First-principles data

Formula & Symmetry & Functional & Formation energy from the elements [eV/atom] \\
\hline
Ca$_{2}$C$_{3}$ & C2/m & r2SCAN+rVV10 & -0.30 \\
TmNb$_{3}$MoS$_{8}$ & P6$_{3}$/mmc & DFT (r2SCAN) & -1.48 \\